Computed values

According to r2SCAN+D3(BJ), a neutral oxygen vacancy (V_O) (site 4 of 6) in Mg3CdSn2O6 in Pm (24-atom supercell, referenced to the pure elements) has a defect formation enthalpy ΔH_f of 5.16 eV.
According to HSE06, a neutral tantalum vacancy (V_Ta) (site 1 of 2) in Ta3Mo in Immm (supercell of 36 atoms, under tantalum-rich conditions) (remark: doubtful: it includes the strain energy of another functional's geometry) has a defect formation enthalpy ΔH_f of 4.98 eV.
According to r²SCAN, a neutral scandium vacancy (V_Sc) in Sc2NiIn8 in P4/mmm (33-atom supercell, referenced to the pure elements) has a defect formation enthalpy ΔH_f of 1.49 eV.
According to r²SCAN, a neutral Cu-on-S antisite (site 1 of 3) in Ba2UCu2S5 in C2/m (30-atom cell, from the pure elements) (remark: doubtful: it includes the strain energy of another functional's geometry) has a defect formation enthalpy ΔH_f of 4.38 eV.
According to r²SCAN, neutral molybdenum on the germanium site (Mo_Ge) (next to 2 Ge, 1 Mo and 5 Pd) in MoPd2Ge3 in Pmc21 (24-atom supercell, referenced to the pure elements) has a defect formation enthalpy ΔH_f of 2.68 eV.
According to MACE-MPA-0 (machine-learned potential), a neutral oxygen vacancy (V_O) (site 1 of 8) in HfZrGe2O8 in Pm (24-atom supercell, referenced to the pure elements) has a defect formation enthalpy ΔH_f of 4.08 eV.
At the r²SCAN level, a neutral Al vacancy (next to 1 P and 3 Sb) in InAl3P3Sb in R3m (32-atom cell, from the pure elements) (remark: doubtful) shows a defect formation enthalpy ΔH_f of 2.53 eV.
At the BEEF-vdW level, a neutral Mn vacancy in Ba3Mn2WO9 in P-3m1 (30-atom cell, from the pure elements) (remark: doubtful: it includes the strain energy of another functional's geometry) shows a defect formation enthalpy ΔH_f of 3.55 eV.
According to PBEsol, a neutral copper vacancy (V_Cu) in Sc3CuO in Cmcm (30-atom supercell, referenced to the pure elements) has a defect formation enthalpy ΔH_f of 1.36 eV.
According to MACE-MPA-0+D3(BJ) (machine-learned potential), neutral magnesium on the tin site (Mg_Sn) (site 1 of 2) in MgSn2ZnO4 in Pm (32-atom supercell, referenced to the pure elements) has a defect formation enthalpy ΔH_f of -2.27 eV.
According to HSE06, neutral hafnium on the aluminum site (Hf_Al) (site 1 of 2) in HfZr12Al3 in P4/mmm (32-atom supercell, referenced to the pure elements) (remark: doubtful: it includes the strain energy of another functional's geometry) has a defect formation enthalpy ΔH_f of 1.91 eV.
At the LDA level, a neutral Sn vacancy (site 3 of 6) in CoAu2Cu3Sn6 in P3m1 (36-atom cell, from the pure elements) (remark: doubtful: it includes the strain energy of another functional's geometry) shows a defect formation enthalpy ΔH_f of 1.85 eV.
According to r²SCAN, a neutral zinc vacancy (V_Zn) (site 1 of 3) in PtZn3 in C2/m (supercell of 32 atoms, under platinum-rich conditions) has a defect formation enthalpy ΔH_f of 0.15 eV.
At the PBEsol level, neutral phosphorus on the nitrogen site (P_N) (site 2 of 2) in Ga4N3P in I-42m (32-atom supercell, referenced to the pure elements) shows a defect formation enthalpy ΔH_f of 1.80 eV.
At the N12 level, a neutral copper vacancy (V_Cu) (site 1 of 5) in Ti6Cu5Al in P4mm (48-atom supercell, referenced to the pure elements) (remark: doubtful: it includes the strain energy of another functional's geometry) shows a defect formation enthalpy ΔH_f of 1.24 eV.
According to optPBE-vdW, a neutral zinc self-interstitial (Zn_i) in Ba3Zn4Si4 in Immm (33-atom supercell, referenced to the pure elements) (remark: doubtful: it includes the strain energy of another functional's geometry) has a defect formation enthalpy ΔH_f of 1.38 eV.
At the HSE06 level, a neutral Te vacancy (site 4 of 5) in Cd7S2Te5 in R3m (42-atom cell, from the pure elements) (remark: doubtful: it includes the strain energy of another functional's geometry) shows a defect formation enthalpy ΔH_f of 2.82 eV.
According to LDA, a neutral magnesium vacancy (V_Mg) in ordered Mg0.25Zn0.75Se in P-43m (32-atom supercell, referenced to the pure elements) (remark: doubtful: it includes the strain energy of another functional's geometry) has a defect formation enthalpy ΔH_f of 5.12 eV.
According to r²SCAN, a neutral Ru vacancy in SrPdRuGe2 in I-4m2 (25-atom cell, from the pure elements) has a defect formation enthalpy ΔH_f of 1.06 eV.
According to r²SCAN, neutral tin on the magnesium site (Sn_Mg) (site 1 of 2) in Mg2SnZnO4 in Pm (32-atom supercell, referenced to the pure elements) has a defect formation enthalpy ΔH_f of 4.08 eV.
At the PBEsol level, a neutral C interstitial in CuIn4 in C2/m (30-atom cell, In-rich) shows a defect formation enthalpy ΔH_f of 3.03 eV.
At the vdW-DF-cx level, a neutral silver vacancy (V_Ag) in Ca3Ag2Zn in Cmmm (24-atom supercell, referenced to the pure elements) (remark: doubtful: it includes the strain energy of another functional's geometry) shows a defect formation enthalpy ΔH_f of 1.06 eV.
At the r2SCAN+SOC level, neutral zirconium on the tantalum site (Zr_Ta) (site 1 of 3) in ZrTaC2 in P3m1 (36-atom supercell, referenced to the pure elements) shows a defect formation enthalpy ΔH_f of -0.71 eV.
According to vdW-DF-cx, neutral tin on the indium site (Sn_In) in Au4Ag5InSn2 in P3m1 (48-atom supercell, referenced to the pure elements) (remark: doubtful: it includes the strain energy of another functional's geometry) has a defect formation enthalpy ΔH_f of 0.14 eV.
According to HSE06, a neutral Rb vacancy in RbGaPH in P3m1 (36-atom cell, from the pure elements) (remark: doubtful: it includes the strain energy of another functional's geometry) has a defect formation enthalpy ΔH_f of 2.44 eV.
At the r²SCAN level, a neutral indium vacancy (V_In) (site 2 of 2) in Mg5AgIn4 in P4/mmm (40-atom supercell, referenced to the pure elements) (remark: doubtful) shows a defect formation enthalpy ΔH_f of 0.80 eV.
At the LDA level, neutral carbon in an interstitial position (C_i) in MgSc2Ge2 in P4/mbm (30-atom supercell, referenced to the pure elements) (remark: doubtful: it includes the strain energy of another functional's geometry) shows a defect formation enthalpy ΔH_f of 0.40 eV.
At the HSE06 level, neutral aluminum on the indium site (Al_In) in CuInAl4O8 in F-43m (56-atom supercell, referenced to the pure elements) (remark: doubtful: it includes the strain energy of another functional's geometry) shows a defect formation enthalpy ΔH_f of -3.56 eV.
According to r²SCAN, a neutral oxygen self-interstitial (O_i) in Ti5O in C2/c (supercell of 36 atoms, under titanium-rich conditions) has a defect formation enthalpy ΔH_f of 0.33 eV.
At the PBEsol level, a neutral tin vacancy (V_Sn) in SnSi5 in Cmc21 (supercell of 36 atoms, under silicon-rich conditions) shows a defect formation enthalpy ΔH_f of 3.55 eV.
According to PBEsol, a neutral gallium vacancy (V_Ga) in PtGaGe in F-43m (24-atom supercell, referenced to the pure elements) (remark: doubtful) has a defect formation enthalpy ΔH_f of 1.72 eV.
At the r²SCAN level, neutral argon in an interstitial position (Ar_i) in AuSb in Fm-3m (supercell of 32 atoms, under antimony-rich conditions) (remark: doubtful) shows a defect formation enthalpy ΔH_f of 2.67 eV.